{"compound": "Hf2VPtSi4", "space_group": "Pm", "system": "+2% uniaxial strain along [100]", "method": "PET-MAD-S 1.6 (machine-learned potential)", "V/N [A^3/atom]": 15.9}
{"compound": "TiCr2Ge6", "space_group": "C222, No. 21", "system": "-4.5% equibiaxial strain in (001), other strain components zero", "method": "DFT-PBEsol", "net magnetic moment μ [μB/atom]": 0.21}
{"compound": "Zr3TiS8", "space_group": "Pmm2", "method": "DFT-PBEsol", "V/N [A^3/atom]": 23.0}
{"compound": "ZrS3", "space_group": "P21/m", "system": "-2% biaxial strain in the (001) plane", "method": "GFN1-xTB (tight binding)", "remark": "doubtful: it relaxed to a cell whose proportions differ from the given one's by over 8%", "V/N [A^3/atom]": 18.5}
{"compound": "SnO2", "space_group": "Fd-3m, No. 227", "system": "at 1.5 GPa", "method": "DFT-PBE", "unit-cell edge length a [Å]": 8.859, "ρ [g/cc]": 2.880, "average nearest-neighbour interatomic distance [Å]": 1.918, "Sn-site bond length averaged over the 4 nearest neighbours [Å]": 1.918, "measured": "SnO2 (P42/mnm) at ambient pressure: density 7 g/cm³ (288 to 298 K)"}
{"compound": "Ti2CuAl", "space_group": "P4/mmm, No. 123", "system": "strained +5.4% in shear between [001] and [110]", "method": "DFT-PBEsol", "electronic density of states near the Fermi level (within about 0.2 eV) [states/eV per atom]": 0.982, "strain energy [meV atom⁻¹]": 14.01, "σ_shear [GPa]": 5.557}
{"compound": "Li5SbO5", "space_group": "C2/m, No. 12", "method": "HSE06@PBE", "computed E_gap [eV]": 4.77}
{"compound": "InGaAl2Sb4", "space_group": "P1, No. 1", "system": "Cm-ordered, unlike-pair fraction 54%", "method": "DFT-r2SCAN", "unit-cell edge length a [Å]": 4.427, "b [Å]": 7.668, "lattice parameter c [Å]": 7.674, "ρ [g/cc]": 4.905, "average nearest-neighbour interatomic distance [Å]": 2.683}